Simulation summary

## an As dangling bond (backed by one As, one Ga and one In) near the interface of Al2O3 on As-terminated In0.5Ga0.5As(001), 1.4 Å into the In0.5Ga0.5As from interface 2, the lower As-terminated (001) face of In0.5Ga0.5As against Al2O3, total charge 0, reaction: As• + NH3 → As-NH2 + H
r²SCAN results
remark: one path at one site in one model; the bonds that change differ from those named; the released atom ends up bonded, not free; the products have a lower arrangement; only H's modes are counted, with one too many at the saddle; not checked against measurements
zero-point energy correction to the forward activation energy, with hydrogen: -0.161 eV
ΔZPE of the forward barrier for D: -0.114 eV
zero-point contribution to the barrier of the back reaction with hydrogen: -0.035 eV
change in reverse barrier height due to zero-point energy, D case: -0.025 eV
ΔE_ZPE (reaction, H): -0.126 eV
zero-point energy contribution to ΔE of reaction, with deuterium: -0.089 eV

## trivalent silicon defect bonded to three carbon atoms near the interface of SiO2 on the polar faces of 4H-SiC, 0.8 Å into the 4H-SiC from interface 1, the Si face, (0001), of 4H-SiC against SiO2, total charge +1, reaction: Si-H + H in a bond of the channel → bare Si + H2
r²SCAN results
remark: one path at one site in one model; the H2 is bound to the site; only H's modes are counted; the same calculation in HSE06 missed its lab check
zero-point energy correction to the forward activation energy, with hydrogen: -0.109 eV
ΔZPE of the forward barrier for D: -0.077 eV
zero-point contribution to the barrier of the back reaction with hydrogen: -0.036 eV
change in reverse barrier height due to zero-point energy, D case: -0.026 eV
ΔE_ZPE (reaction, H): -0.073 eV
zero-point energy contribution to ΔE of reaction, with deuterium: -0.051 eV

## N_2O≡Si dangling bond near the Si(001)/Si2N2O interface, 3.5 Å into the amorphous Si2N2O from interface 1, total charge 0, reaction: Si-H + HF → Si-F + H2
r²SCAN results
remark: one path at one site in one model; the products have a lower arrangement; only H's modes are counted; not checked against measurements
zero-point energy correction to the forward activation energy, with hydrogen: -0.139 eV
ΔZPE of the forward barrier for D: -0.098 eV
zero-point contribution to the barrier of the back reaction with hydrogen: -0.043 eV
change in reverse barrier height due to zero-point energy, D case: -0.030 eV
ΔE_ZPE (reaction, H): -0.096 eV
zero-point energy contribution to ΔE of reaction, with deuterium: -0.068 eV

## regular O site near the interface between amorphous In3GaZn2O8 and amorphous Al2O3 on top of it, 1.4 Å into the amorphous Al2O3 from interface 2, total charge +1, reaction: O-H → H on another O, sought towards the channel's middle
r²SCAN results
remark: one path at one site in one model; may include a change elsewhere in the stack; only H's modes are counted, with one too many at the saddle; not checked against measurements
zero-point energy correction to the forward activation energy, with hydrogen: -0.091 eV
ΔZPE of the forward barrier for D: -0.064 eV
zero-point contribution to the barrier of the back reaction with hydrogen: -0.080 eV
change in reverse barrier height due to zero-point energy, D case: -0.056 eV
ΔE_ZPE (reaction, H): -0.011 eV
zero-point energy contribution to ΔE of reaction, with deuterium: -0.008 eV

## Si4O5N2/Si(001) interface, Si dangling bond (backed by three Si, a centre of the Pb family) near the interface, 0.9 Å into the Si from interface 1, total charge 0, reaction: Si-H + HF → Si-F + H2
r²SCAN results
remark: one path at one site in one model; the reactants have a lower arrangement; only H's modes are counted; not checked against measurements
zero-point energy correction to the forward activation energy, with hydrogen: -0.082 eV
ΔZPE of the forward barrier for D: -0.058 eV
zero-point contribution to the barrier of the back reaction with hydrogen: -0.037 eV
change in reverse barrier height due to zero-point energy, D case: -0.026 eV
ΔE_ZPE (reaction, H): -0.045 eV
zero-point energy contribution to ΔE of reaction, with deuterium: -0.032 eV

## threefold-coordinated Si atom bonded to two Si and one O, close to the Al2O3/Si(001) interface, 0.6 Å into the Si from interface 2, the lower (001) face of Si against Al2O3, total charge 0, reaction: Si• + H2 → Si-H + H
r²SCAN results
remark: one path at one site in one model; the released atom ends up bonded, not free; only H's modes are counted; the same calculation in HSE06 missed its lab check
zero-point energy correction to the forward activation energy, with hydrogen: -0.154 eV
ΔZPE of the forward barrier for D: -0.109 eV
zero-point contribution to the barrier of the back reaction with hydrogen: -0.196 eV
change in reverse barrier height due to zero-point energy, D case: -0.139 eV
ΔE_ZPE (reaction, H): 0.042 eV
zero-point energy contribution to ΔE of reaction, with deuterium: 0.029 eV

## O vacancy near the interface of HfO2/SiO2 on Si(001), 4.5 Å into the amorphous HfO2 from interface 2, the first interface of SiO2 with HfO2, total charge 0, reaction: the O vacancy + H2 → 2 H on its cations
r²SCAN results
remark: one path at one site in one model; only H's modes are counted; not checked against measurements
zero-point energy correction to the forward activation energy, with hydrogen: -0.048 eV
ΔZPE of the forward barrier for D: -0.034 eV
zero-point contribution to the barrier of the back reaction with hydrogen: -0.064 eV
change in reverse barrier height due to zero-point energy, D case: -0.045 eV
ΔE_ZPE (reaction, H): 0.015 eV
zero-point energy contribution to ΔE of reaction, with deuterium: 0.011 eV

## an O vacancy near the interface of Al2O3 on Ga-terminated GaAs(001), 0.1 Å into the amorphous Al2O3 from interface 1, the upper cation-terminated (001) face of GaAs against Al2O3, total charge 0, reaction: the O vacancy + H2 → 2 H on its cations
r²SCAN results
remark: one path at one site in one model; only H's modes are counted; not checked against measurements
zero-point energy correction to the forward activation energy, with hydrogen: -0.026 eV
ΔZPE of the forward barrier for D: -0.018 eV
zero-point contribution to the barrier of the back reaction with hydrogen: -0.002 eV
change in reverse barrier height due to zero-point energy, D case: -0.001 eV
ΔE_ZPE (reaction, H): -0.024 eV
zero-point energy contribution to ΔE of reaction, with deuterium: -0.017 eV

## near-interface regular oxygen atom, a-SiO2 on a-InGaZnO4, model no. 2, 3.0 Å into the amorphous SiO2 from interface 2, total charge +1, reaction: O-H → H on another O, sought towards the channel's middle
r²SCAN results
remark: one path at one site in one model; only H's modes are counted; not checked against measurements
zero-point energy correction to the forward activation energy, with hydrogen: -0.146 eV
ΔZPE of the forward barrier for D: -0.103 eV
zero-point contribution to the barrier of the back reaction with hydrogen: -0.136 eV
change in reverse barrier height due to zero-point energy, D case: -0.096 eV
ΔE_ZPE (reaction, H): -0.010 eV
zero-point energy contribution to ΔE of reaction, with deuterium: -0.007 eV

## a regular In-O bond near the interface of amorphous HfO2 on amorphous In2O3, 0.5 Å into the amorphous In2O3 from interface 1, total charge 0, reaction: among the atoms of In-O + H2, a step that breaks In-O, In-O, In-O, In-O, In-O, In-O and H-H and forms In-O, In-O, In-O, In-H, In-H, In-O, In-O, In-O and O-H
r²SCAN results
remark: one path at one site in one model; a more direct path may be much lower; only H's modes are counted; not checked against measurements
zero-point energy correction to the forward activation energy, with hydrogen: -0.029 eV
ΔZPE of the forward barrier for D: -0.020 eV
zero-point contribution to the barrier of the back reaction with hydrogen: -0.078 eV
change in reverse barrier height due to zero-point energy, D case: -0.055 eV
ΔE_ZPE (reaction, H): 0.049 eV
zero-point energy contribution to ΔE of reaction, with deuterium: 0.035 eV

## Ga3≡N• dangling bond near the Si3N4/GaN(1-100) interface, 1.0 Å into the GaN from interface 2, total charge 0, reaction: N• + H2 → N-H + H
r²SCAN results
remark: one path at one site in one model; the start was held apart, and is no minimum; a doubtful saddle; no saddle lies above both ends; more than one step, with one saddle converged; only H's modes are counted; not checked against measurements
zero-point energy correction to the forward activation energy, with hydrogen: 0.000 eV
ΔZPE of the forward barrier for D: 0.000 eV
zero-point contribution to the barrier of the back reaction with hydrogen: 0.055 eV
change in reverse barrier height due to zero-point energy, D case: 0.039 eV
ΔE_ZPE (reaction, H): -0.055 eV
zero-point energy contribution to ΔE of reaction, with deuterium: -0.039 eV

## threefold-coordinated N with a dangling bond (bonded to two Ga and one Al) near SiO2/Al0.25Ga0.75N interfaces on polar Al0.25Ga0.75N faces, 0.8 Å into the Al0.25Ga0.75N from interface 2, the N face, (000-1), of Al0.25Ga0.75N against SiO2, total charge +1, reaction: N-H + H on an anion → bare N + H2
r²SCAN results
remark: one path at one site in one model; a higher saddle may be missing; only H's modes are counted; not checked against measurements
zero-point energy correction to the forward activation energy, with hydrogen: -0.268 eV
ΔZPE of the forward barrier for D: -0.190 eV
zero-point contribution to the barrier of the back reaction with hydrogen: 0.033 eV
change in reverse barrier height due to zero-point energy, D case: 0.023 eV
ΔE_ZPE (reaction, H): -0.301 eV
zero-point energy contribution to ΔE of reaction, with deuterium: -0.213 eV

## regular gallium-oxygen bond near the interface of amorphous Al2O3 on amorphous InGa3Zn2O8, 0.9 Å into the amorphous InGa3Zn2O8 from interface 2, total charge 0, reaction: Ga-O + H2O → Ga-OH + H-O
r²SCAN results
remark: one path at one site in one model; the reactants have a lower arrangement; only H's modes are counted, with one too many at the saddle; not checked against measurements
zero-point energy correction to the forward activation energy, with hydrogen: -0.044 eV
ΔZPE of the forward barrier for D: -0.031 eV
zero-point contribution to the barrier of the back reaction with hydrogen: -0.053 eV
change in reverse barrier height due to zero-point energy, D case: -0.038 eV
ΔE_ZPE (reaction, H): 0.009 eV
zero-point energy contribution to ΔE of reaction, with deuterium: 0.006 eV

## dangling Ge orbital (three Ge back-bond partners) close to the boundary between a nitrided GeO2 dielectric and (001)-oriented Ge, 0.9 Å into the Ge from interface 1, total charge 0, reaction: Ge• + H2 → Ge-H + H
r²SCAN results
remark: one path at one site in one model; the released atom ends up bonded, not free; an end point may not be fully relaxed; the path dips below its end; only H's modes are counted; not checked against measurements
zero-point energy correction to the forward activation energy, with hydrogen: -0.112 eV
ΔZPE of the forward barrier for D: -0.079 eV
zero-point contribution to the barrier of the back reaction with hydrogen: -0.116 eV
change in reverse barrier height due to zero-point energy, D case: -0.082 eV
ΔE_ZPE (reaction, H): 0.004 eV
zero-point energy contribution to ΔE of reaction, with deuterium: 0.003 eV

## a Si dangling bond (backed by two O and one Si) near the interface of SiO2 on Si0.75Ge0.25(110) strained to Si, 1.4 Å into the amorphous SiO2 from interface 1, total charge 0, reaction: Si-H → bare Si + H on a nearby anion
r²SCAN results
remark: one path at one site in one model; only H's modes are counted; the same calculation in HSE06 missed its lab check
zero-point energy correction to the forward activation energy, with hydrogen: -0.080 eV
ΔZPE of the forward barrier for D: -0.057 eV
zero-point contribution to the barrier of the back reaction with hydrogen: -0.163 eV
change in reverse barrier height due to zero-point energy, D case: -0.115 eV
ΔE_ZPE (reaction, H): 0.083 eV
zero-point energy contribution to ΔE of reaction, with deuterium: 0.059 eV

## oxygen vacancy near the a-HfO2/a-InGaZnO4 interface, 1.1 Å into the amorphous HfO2 from interface 1, total charge 0, reaction: the O vacancy + H2 → 2 H on its cations
r²SCAN results
remark: one path at one site in one model; may include a change elsewhere in the stack; only H's modes are counted, with one too many at the saddle; not checked against measurements
zero-point energy correction to the forward activation energy, with hydrogen: -0.085 eV
ΔZPE of the forward barrier for D: -0.060 eV
zero-point contribution to the barrier of the back reaction with hydrogen: -0.050 eV
change in reverse barrier height due to zero-point energy, D case: -0.035 eV
ΔE_ZPE (reaction, H): -0.035 eV
zero-point energy contribution to ΔE of reaction, with deuterium: -0.025 eV

## regular O site near the interface between amorphous InGa3Zn2O8 and amorphous HfO2 on top of it, 2.0 Å into the amorphous HfO2 from interface 2, total charge +1, reaction: O-H → H on another O, sought towards the channel's middle
r²SCAN results
remark: one path at one site in one model; only H's modes are counted; not checked against measurements
zero-point energy correction to the forward activation energy, with hydrogen: -0.077 eV
ΔZPE of the forward barrier for D: -0.055 eV
zero-point contribution to the barrier of the back reaction with hydrogen: -0.135 eV
change in reverse barrier height due to zero-point energy, D case: -0.096 eV
ΔE_ZPE (reaction, H): 0.058 eV
zero-point energy contribution to ΔE of reaction, with deuterium: 0.041 eV

## Si dangling bond back-bonded to one Ge, one O and one Si near the interface of HfO2/SiO2 on Si0.75Ge0.25(001) pseudomorphically strained to Si, 0.6 Å into the Si0.75Ge0.25 from interface 1, the upper (001) face of Si0.75Ge0.25 against SiO2, total charge -1, reaction: Si-H → H in one of that atom's back bonds
r²SCAN results
remark: one path at one site in one model; the end is hardly a minimum; a carrier stays in the bands, so the reacting atoms have another charge; only H's modes are counted, with one too many at the saddle; the same calculation in HSE06 missed its lab check
zero-point energy correction to the forward activation energy, with hydrogen: -0.043 eV
ΔZPE of the forward barrier for D: -0.030 eV
zero-point contribution to the barrier of the back reaction with hydrogen: -0.013 eV
change in reverse barrier height due to zero-point energy, D case: -0.009 eV
ΔE_ZPE (reaction, H): -0.030 eV
zero-point energy contribution to ΔE of reaction, with deuterium: -0.021 eV

## near-interfacial nitrogen vacancy in the Si3N4/Si(001) system, 0.3 Å into the amorphous Si3N4 from interface 1, total charge +1, reaction: among the atoms of the N vacancy + H2, a step that breaks H-H and forms Si-H, Si-N and Si-H
r²SCAN results
remark: one path at one site in one model; a more direct path may be much lower; only H's modes are counted; not checked against measurements
zero-point energy correction to the forward activation energy, with hydrogen: -0.024 eV
ΔZPE of the forward barrier for D: -0.017 eV
zero-point contribution to the barrier of the back reaction with hydrogen: -0.094 eV
change in reverse barrier height due to zero-point energy, D case: -0.067 eV
ΔE_ZPE (reaction, H): 0.070 eV
zero-point energy contribution to ΔE of reaction, with deuterium: 0.049 eV

## Ge_2Si≡Ge• defect near the interface of SiO2 on unstrained Si0.25Ge0.75(001), 0.5 Å into the Si0.25Ge0.75 from interface 2, total charge +1, reaction: Ge-H + H on an anion → bare Ge + H2
r²SCAN results
remark: one path at one site in one model; only H's modes are counted; the same calculation in HSE06 missed its lab check
zero-point energy correction to the forward activation energy, with hydrogen: -0.115 eV
ΔZPE of the forward barrier for D: -0.081 eV
zero-point contribution to the barrier of the back reaction with hydrogen: 0.049 eV
change in reverse barrier height due to zero-point energy, D case: 0.035 eV
ΔE_ZPE (reaction, H): -0.164 eV
zero-point energy contribution to ΔE of reaction, with deuterium: -0.116 eV

## an O vacancy near the interface of amorphous HfO2 on amorphous InGaZn4O7, 5.4 Å into the amorphous HfO2 from interface 1, total charge +2, reaction: H in the O vacancy + H on a nearby anion → the vacancy + H2
r²SCAN results
remark: one path at one site in one model; only H's modes are counted, with one too many at the saddle; not checked against measurements
zero-point energy correction to the forward activation energy, with hydrogen: -0.108 eV
ΔZPE of the forward barrier for D: -0.077 eV
zero-point contribution to the barrier of the back reaction with hydrogen: -0.057 eV
change in reverse barrier height due to zero-point energy, D case: -0.040 eV
ΔE_ZPE (reaction, H): -0.051 eV
zero-point energy contribution to ΔE of reaction, with deuterium: -0.036 eV

## regular O atom near the interface of amorphous Al2O3 on β-Ga2O3(-201), 1.1 Å into the amorphous Al2O3 from interface 1, total charge +1, reaction: O-H → H on another O, sought towards the channel's middle
r²SCAN results
remark: one path at one site in one model; the start is hardly a minimum; the end is hardly a minimum; only H's modes are counted, with one too many at the saddle; not checked against measurements
zero-point energy correction to the forward activation energy, with hydrogen: -0.069 eV
ΔZPE of the forward barrier for D: -0.049 eV
zero-point contribution to the barrier of the back reaction with hydrogen: -0.078 eV
change in reverse barrier height due to zero-point energy, D case: -0.055 eV
ΔE_ZPE (reaction, H): 0.009 eV
zero-point energy contribution to ΔE of reaction, with deuterium: 0.006 eV

## oxygen vacancy near the a-HfO2/a-In3GaZn2O8 interface, 5.1 Å into the amorphous HfO2 from interface 1, total charge +1, reaction: H in the O vacancy → the vacancy + H on a nearby anion
r²SCAN results
remark: one path at one site in one model; may include a change elsewhere in the stack; a lower spin state wasn't relaxed; only H's modes are counted; not checked against measurements
zero-point energy correction to the forward activation energy, with hydrogen: -0.050 eV
ΔZPE of the forward barrier for D: -0.035 eV
zero-point contribution to the barrier of the back reaction with hydrogen: -0.171 eV
change in reverse barrier height due to zero-point energy, D case: -0.121 eV
ΔE_ZPE (reaction, H): 0.121 eV
zero-point energy contribution to ΔE of reaction, with deuterium: 0.086 eV

## twofold-coordinated N with a dangling bond (bonded to two Si) near Si3N4/Al0.25Ga0.75N interfaces on polar Al0.25Ga0.75N faces, 2.7 Å into the amorphous Si3N4 from interface 1, the metal face, (0001), of Al0.25Ga0.75N against Si3N4, total charge 0, reaction: N-H → bare N + H on a nearby anion
r²SCAN results
remark: one path at one site in one model; only H's modes are counted; not checked against measurements
zero-point energy correction to the forward activation energy, with hydrogen: -0.139 eV
ΔZPE of the forward barrier for D: -0.098 eV
zero-point contribution to the barrier of the back reaction with hydrogen: -0.134 eV
change in reverse barrier height due to zero-point energy, D case: -0.095 eV
ΔE_ZPE (reaction, H): -0.004 eV
zero-point energy contribution to ΔE of reaction, with deuterium: -0.003 eV